Calculated properties

the reaction CHCHC* → CHC* + CH* on Mo(110) | RPBE//rev-vdW-DF2 | E_TS − E_IS, with the adsorbed reactant as initial state 0.39 eV